DFT results

crystal; space group; case; functional; remark; result; experiment
(121)-oriented Ba2La2O5 surface; Pnma, #62; -; r2SCAN meta-GGA; -; specific surface energy 0.75 J m-2; -
KGeO(AsO4); Cmce, #64; -; r2SCAN meta-GGA; -; magnetic moment per atom 0.00 μB/atom; -
Sc4GeTe3; Cmmm; -; r2SCAN meta-GGA; -; magnetic moment per atom 0.00 μB/atom; -
Cs3Te22; I4/m; -; r2SCAN+rVV10; -; incompressibility 21 GPa; -
Ga4SnSb2Te; I-4, #82; -; HSE06 hybrid DFT; -; calculated band gap 0.58 eV; -
CuAlTeSe; I212121, #24; -; r2SCAN meta-GGA; -; V/N 24.4 Å3/atom; -
Sr6LaCr(BO3)6; R-3, #148; -; HSE06 hybrid DFT; -; calculated band gap 5.32 eV; -
Ca2BiCrO6; Cmc21, #36; -; r2SCAN meta-GGA; -; "mass per unit volume 5.00 g/cm3; decomposition energy (negative if stable) -21 meV per atom; cohesive energy Ec 5.13 eV per atom"; -
Ag2HgGeTe3S; Cm, #8; -; r2SCAN+rVV10; -; incompressibility 39 GPa; -
tetragonal dysprosium niobate; -; -; HSE06 hybrid DFT; -; "mass per unit volume 7.19 g/cm3; decomposition energy (negative if stable) -99 meV per atom"; -
Li2BaGeTe4; I-42m, #121; -; DD-r2SCANH with spin-orbit coupling; -; calculated band gap 1.27 eV; -
Mn2Fe5Al; R-3m; (01-18) surface; r2SCAN meta-GGA; -; electron work function 4.45 eV; -
Pr2Zn2I; P-6m2, #187; -; r2SCAN+rVV10; -; "mass per unit volume 6.59 g/cm3; decomposition energy (negative if stable) -31 meV per atom; density of states at the Fermi level 0.60 per eV per atom"; -
(0001)-oriented TbLu surface; P-6m2, #187; -; r2SCAN meta-GGA; -; "H adsorption energy (r2SCAN) -1.149 eV; CO adsorption energy (r2SCAN) -3.25 eV; difference in adsorption energy (H minus CO) at the r2SCAN level 2.10 eV"; -
Cs2SiB4O9; C2; start: r²SCAN; G₀W₀@r2SCAN; -; "lowest direct QP gap from one-shot GW starting from r2SCAN 8.02 eV; energy of the minimum direct gap above Eg in r²SCAN-based G₀W₀ 0.00 eV"; -
KHTeOF4; P21, #4; -; r2SCAN+rVV10; -; "rigidity modulus 9 GPa; Young's modulus of elasticity 24 GPa"; -
TaFe7Co24; Pm-3m, #221; -; r2SCAN meta-GGA; -; V/N 11.2 Å3/atom; -
(112)-oriented D022-TiGa3 surface; -; -; RPBE; -; "adsorption energy of atomic oxygen at the GGA-RPBE level -0.69 eV; RPBE adsorption energy of CO -1.26 eV; ΔE(*O) − ΔE(*CO) (GGA-RPBE) 0.57 eV"; -
Cr3C; Pnma; (001) surface; r2SCAN meta-GGA; on (001), next to Cr; "r2SCAN activation energy for dissociation of adsorbed H2O 0.46 eV; dissociative chemisorption energy of H2O with fragments on neighbouring sites at the r²SCAN level -2.36 eV; transition-state (TS) energy for H2O splitting at the r2SCAN level -0.631 eV"; -
ScAu2; I4/mmm, #139; -; r2SCAN meta-GGA; -; magnetic moment per atom 0.00 μB/atom; -
Mg4TiN4; Cmcm; -; r2SCAN meta-GGA; -; "rigidity modulus 62 GPa; Young's modulus of elasticity 162 GPa"; -
Bi2GeO5; Cmc21, #36; -; HSE06 hybrid DFT; -; "calculated minimum direct band gap 3.91 eV; calculated electronic band gap Eg with SOC included 3.46 eV"; Bi2GeO5 (orthorhombic, Cmc21): optical gap 3.35 eV (powder, nanostructure, from absorption edge near 370 nm, nanosheet microflowers, UV-vis diffuse reflectance)
Ca3La2Ag3VF18; Pm, #6; -; r2SCAN meta-GGA; -; "rigidity modulus 25 GPa; Young's modulus of elasticity 62 GPa"; -
TiNi2Rh; P4/mmm, #123; -; r2SCAN meta-GGA; -; formation enthalpy -0.56 eV per atom; -
Ta2V3Si; P63/mmc; (10-10) surface; DFT (PBEsol); -; electron work function 4.43 eV; -
Cs6OBr4; R-3c; -; r2SCAN meta-GGA; -; "rigidity modulus 7 GPa; Young's modulus of elasticity 17 GPa"; -
Hf2Al4C5; R-3m, #166; -; r2SCAN meta-GGA; -; "surface energy for the energetically favored orientation and termination 1.19 J m-2; electron work function for the energetically most favorable surface orientation and termination 4.15 eV"; -
In2O3; Pbcn; -; HSE06 hybrid DFT; or more; smallest HSE06 direct gap between the first and second conduction bands near the band edge 3 eV; -
Bi2O2(SO3); Aem2, #39; -; HSE06 hybrid DFT; -; calculated band gap 3.95 eV; -
(10-1)-oriented BiScS3 surface; P21/m, #11; -; r2SCAN+rVV10; on (10−1), with the saddle 0.26 eV below the gas; activation barrier Ea for dissociating gaseous H2S on the surface with the exchange-correlation functional employed 0.00 eV; -
Hf6N; P-31m; -; r2SCAN meta-GGA; -; "rigidity modulus 79 GPa; Young's modulus of elasticity 197 GPa"; -
Zr2Ni12P7; P-6, #174; -; r2SCAN meta-GGA; -; "rigidity modulus 81 GPa; Young's modulus of elasticity 216 GPa"; -